Simulation summary

Formula, System, Theory, Remark, Result
"the aqueous cleavage of the Si-C bond of Si(OH)3-CH2F (a cluster model of a low-k film, as made or after a plasma) by HF", "3 further explicit waters, etchant at 1 mol/L, associative path", ωB97M-V/SMD//B3LYP-D4, this method missed its lab check, gas-phase ΔE_el part of the activation Gibbs energy at 25 °C 71.0 kJ/mol; continuum solvation contribution to the Gibbs energy of activation at 25 °C 17.9 kJ/mol; ZPE part of the Gibbs barrier (25 °C) 5.5 kJ/mol; thermal enthalpy term ΔH‡_therm of the Gibbs energy of activation at 25 °C -2.8 kJ/mol; −TΔ‡S (25 °C) 56.1 kJ/mol
"aqueous cleavage of the Si-O bond of Si-OH at a corner of the cube Si8O12, whose other corners bear H (a cluster model of SiO2) by acid hydrolysis with H3O⁺", "3 additional explicit water molecules, 1 M etchant, associative mechanism", ωB97M-V/SMD//B3LYP-D4, "this method missed its lab check; probably too high, as the hydronium must stay beside the bond", gas-phase ΔE_el part of the activation Gibbs energy at 25 °C 4.5 kJ/mol; continuum solvation contribution to the Gibbs energy of activation at 25 °C 23.4 kJ/mol; ZPE part of the Gibbs barrier (25 °C) 6.2 kJ/mol; thermal enthalpy term ΔH‡_therm of the Gibbs energy of activation at 25 °C -1.2 kJ/mol; −TΔ‡S (25 °C) 58.9 kJ/mol
oxidation of the Ge–Si bond in the SiGe cluster model Ge(OH)F2-SiH3 by H2O2 in aqueous solution, "extra explicit H2O: 3, etchant: 1 mol/L, reaction type: multistep oxidation", ωB97M-V/SMD//B3LYP-D4, "this method missed its lab check; probably too high, as this functional overestimates saddles with a long O-O bond; ωB97M-V's barriers for Ge and SiGe are far above those from measured etch rates", gas-phase ΔE_el part of the activation Gibbs energy at 25 °C 148.9 kJ/mol; continuum solvation contribution to the Gibbs energy of activation at 25 °C -35.8 kJ/mol; ZPE part of the Gibbs barrier (25 °C) -13.0 kJ/mol; thermal enthalpy term ΔH‡_therm of the Gibbs energy of activation at 25 °C 2.0 kJ/mol; −TΔ‡S (25 °C) -5.6 kJ/mol
aqueous cleavage of the Si-As bond of SiH2(OH)-AsH2 (a cluster model of arsenic-doped silicon) by water (helped by H3PO4), "3 additional explicit water molecules, 1 M etchant, direct pathway without adduct formation", ωB97M-V/SMD//B3LYP-D4, this method missed its lab check, gas-phase ΔE_el part of the activation Gibbs energy at 25 °C 8.5 kJ/mol; continuum solvation contribution to the Gibbs energy of activation at 25 °C 24.8 kJ/mol; ZPE part of the Gibbs barrier (25 °C) -3.9 kJ/mol; thermal enthalpy term ΔH‡_therm of the Gibbs energy of activation at 25 °C -1.6 kJ/mol; −TΔ‡S (25 °C) 55.5 kJ/mol
"Si(CH2OH)(OH)2-OSiH3 + HF Si-O bond-cleavage step in water, on a cluster model of a low-κ film or silane monolayer", "3 additional explicit water molecules, 1 M etchant, associative mechanism", ωB97M-V/SMD//B3LYP-D4, this method missed its lab check, gas-phase ΔE_el part of the activation Gibbs energy at 25 °C -31.3 kJ/mol; continuum solvation contribution to the Gibbs energy of activation at 25 °C 5.7 kJ/mol; ZPE part of the Gibbs barrier (25 °C) 18.5 kJ/mol; thermal enthalpy term ΔH‡_therm of the Gibbs energy of activation at 25 °C -6.2 kJ/mol; −TΔ‡S (25 °C) 64.6 kJ/mol
the aqueous cleavage of the Si-Ge bond of SiH(OH)2-GeH3 (a cluster model of SiGe) by HF with H3O⁺, "3 further explicit waters, etchant at 1 mol/L, its parts already together, associative path", ωB97M-V/SMD//B3LYP-D4, this method missed its lab check; ωB97M-V's barriers for Ge and SiGe are far above those from measured etch rates, gas-phase ΔE_el part of the activation Gibbs energy at 25 °C 104.9 kJ/mol; continuum solvation contribution to the Gibbs energy of activation at 25 °C -96.9 kJ/mol; ZPE part of the Gibbs barrier (25 °C) 13.7 kJ/mol; thermal enthalpy term ΔH‡_therm of the Gibbs energy of activation at 25 °C -0.1 kJ/mol; −TΔ‡S (25 °C) 52.2 kJ/mol
breaking of the Si-Si bond by HF in aqueous solution (SiGe modeled as the cluster SiF3-Si(SiH3)2GeH3), "3 additional explicit water molecules, 1 M etchant, associative mechanism", ωB97M-V/SMD//B3LYP-D4, "this method missed its lab check; B3LYP-D4 and ωB97M-V disagree, so the saddle may be misplaced", gas-phase ΔE_el part of the activation Gibbs energy at 25 °C 180.1 kJ/mol; continuum solvation contribution to the Gibbs energy of activation at 25 °C -164.5 kJ/mol; ZPE part of the Gibbs barrier (25 °C) 12.7 kJ/mol; thermal enthalpy term ΔH‡_therm of the Gibbs energy of activation at 25 °C -4.5 kJ/mol; −TΔ‡S (25 °C) 63.6 kJ/mol
Ga–O bond cleavage in Ga(OH)2(H2O)-OGa(OH)2(H2O) (a cluster model of Ga2O3) by HCl in aqueous solution, "explicit solvation by 3 extra waters, 1 molar etchant in preassociated form, bond from metal to entering group formed first", ωB97M-V/SMD//B3LYP-D4, "this method missed its lab check; the metal has fewer neighbors than in many solids, so may react far more easily than its film; the metal may hold too few waters; ωB97M-V's barriers on metals are below measured ones; forms with a further bridge, which can be much lower, were left out", gas-phase ΔE_el part of the activation Gibbs energy at 25 °C 24.0 kJ/mol; continuum solvation contribution to the Gibbs energy of activation at 25 °C 4.3 kJ/mol; ZPE part of the Gibbs barrier (25 °C) -2.2 kJ/mol; −TΔ‡S (25 °C) 3.1 kJ/mol
Ti–O bond cleavage in Ti(OH)3-OTi(OH)3 (a cluster model of TiO2) by H3PO4 in aqueous solution, "extra explicit waters: 2, etchant: 1 M, path: new group binds to the metal first", ωB97M-V/SMD//B3LYP-D4, "this method missed its lab check; B3LYP-D4 and ωB97M-V disagree, so the saddle may be misplaced; the metal has fewer neighbors than in many solids, so may react far more easily than its film; the metal may hold too few waters; ωB97M-V's barriers on metals are below measured ones; forms with a further bridge, which can be much lower, were left out", gas-phase ΔE_el part of the activation Gibbs energy at 25 °C 36.0 kJ/mol; continuum solvation contribution to the Gibbs energy of activation at 25 °C 38.0 kJ/mol; ZPE part of the Gibbs barrier (25 °C) -12.8 kJ/mol; thermal enthalpy term ΔH‡_therm of the Gibbs energy of activation at 25 °C 2.2 kJ/mol; −TΔ‡S (25 °C) -7.8 kJ/mol
the aqueous cleavage of the Si-N bond of SiF3-NHSiH3 (a cluster model of silicon nitride) by OH⁻, "6 further explicit waters, etchant at 1 mol/L, associative path", ωB97M-V/SMD//B3LYP-D4, this method missed its lab check; ωB97M-V's Si-N barriers are far below those from measured etch rates, gas-phase ΔE_el part of the activation Gibbs energy at 25 °C 115.1 kJ/mol; continuum solvation contribution to the Gibbs energy of activation at 25 °C -35.2 kJ/mol; ZPE part of the Gibbs barrier (25 °C) -16.6 kJ/mol; thermal enthalpy term ΔH‡_therm of the Gibbs energy of activation at 25 °C -1.2 kJ/mol; −TΔ‡S (25 °C) 1.2 kJ/mol
the aqueous cleavage of the In-O bond of In(OH)2(H2O)-OIn(OH)2(H2O) (a cluster model of In2O3) by F⁻, "3 further explicit waters, etchant at 1 mol/L, a path on which the metal first binds the new group", ωB97M-V/SMD//B3LYP-D4, "this method missed its lab check; the metal has fewer neighbors than in many solids, so may react far more easily than its film; the metal may hold too few waters; ωB97M-V's barriers on metals are below measured ones; forms with a further bridge, which can be much lower, were left out", gas-phase ΔE_el part of the activation Gibbs energy at 25 °C 11.5 kJ/mol; continuum solvation contribution to the Gibbs energy of activation at 25 °C 25.3 kJ/mol; ZPE part of the Gibbs barrier (25 °C) -0.6 kJ/mol; thermal enthalpy term ΔH‡_therm of the Gibbs energy of activation at 25 °C -2.6 kJ/mol; −TΔ‡S (25 °C) 4.7 kJ/mol
Si–N bond cleavage in SiF3-N(CH3)2 (a cluster model of SiCN) by F⁻ in aqueous solution, "3 additional explicit water molecules, 1 M etchant, associative mechanism", ωB97M-V/SMD//B3LYP-D4, "this method missed its lab check; rough, as its top isn't a saddle; ωB97M-V's Si-N barriers are far below those from measured etch rates", gas-phase ΔE_el part of the activation Gibbs energy at 25 °C -11.5 kJ/mol; continuum solvation contribution to the Gibbs energy of activation at 25 °C -11.2 kJ/mol; ZPE part of the Gibbs barrier (25 °C) 8.9 kJ/mol; thermal enthalpy term ΔH‡_therm of the Gibbs energy of activation at 25 °C 1.0 kJ/mol; −TΔ‡S (25 °C) 52.5 kJ/mol
oxidation of the Si–Si bond in the silicon cluster model Si(SiH3)3-SiH3 by ClO⁻ in aqueous solution, "extra explicit H2O: 3, etchant: 1 mol/L, reaction type: multistep oxidation", ωB97M-V/SMD//B3LYP-D4, "this method missed its lab check; only the oxidant's O transfer was searched, and its Cl transfer may be much faster", gas-phase ΔE_el part of the activation Gibbs energy at 25 °C -76.1 kJ/mol; continuum solvation contribution to the Gibbs energy of activation at 25 °C 58.6 kJ/mol; ZPE part of the Gibbs barrier (25 °C) 10.6 kJ/mol; thermal enthalpy term ΔH‡_therm of the Gibbs energy of activation at 25 °C -2.9 kJ/mol; −TΔ‡S (25 °C) 63.5 kJ/mol
aqueous cleavage of the Si-O bond of Si(OH)2F-OH by HF2⁻ with NH4⁺, associative route in 1 M pre-associated etchant with 3 extra explicit solvent waters, ωB97M-V/SMD//B3LYP-D4, this method missed its lab check, gas-phase ΔE_el part of the activation Gibbs energy at 25 °C -26.3 kJ/mol; continuum solvation contribution to the Gibbs energy of activation at 25 °C -8.9 kJ/mol; ZPE part of the Gibbs barrier (25 °C) 12.1 kJ/mol; thermal enthalpy term ΔH‡_therm of the Gibbs energy of activation at 25 °C -2.2 kJ/mol; −TΔ‡S (25 °C) 54.8 kJ/mol
the aqueous cleavage of the Si-O bond of Si(OH)3-OH by F⁻, "6 further explicit waters, etchant at 1 mol/L, associative path", ωB97M-V/SMD//B3LYP-D4, this method missed its lab check, gas-phase ΔE_el part of the activation Gibbs energy at 25 °C -19.5 kJ/mol; continuum solvation contribution to the Gibbs energy of activation at 25 °C 32.0 kJ/mol; ZPE part of the Gibbs barrier (25 °C) 2.7 kJ/mol; thermal enthalpy term ΔH‡_therm of the Gibbs energy of activation at 25 °C -0.7 kJ/mol; −TΔ‡S (25 °C) 51.0 kJ/mol
Nb–N bond breaking by OH⁻(aq) in the NbO(OH)2-NHNbO(OH)2 cluster model of an oxidized Nb nitride surface, "3 more waters included explicitly, 1 mol dm⁻³ etchant, proceeds by hydrolysis", ωB97M-V/SMD//B3LYP-D4, "this method missed its lab check; the metal has fewer neighbors than in many solids, so may react far more easily than its film; the metal may hold too few waters; ωB97M-V's barriers on metals are below measured ones; forms with a further bridge, which can be much lower, were left out", gas-phase ΔE_el part of the activation Gibbs energy at 25 °C 41.7 kJ/mol; continuum solvation contribution to the Gibbs energy of activation at 25 °C -2.7 kJ/mol; ZPE part of the Gibbs barrier (25 °C) -11.7 kJ/mol; thermal enthalpy term ΔH‡_therm of the Gibbs energy of activation at 25 °C 1.9 kJ/mol; −TΔ‡S (25 °C) -3.6 kJ/mol